Formula & Space group & Theory & Mean distance from the Os site to its 3 nearest neighbours [Å] \\
\hline
OsSbS & P2_1/c, monoclinic & DFT-r2SCAN & 2.368 \\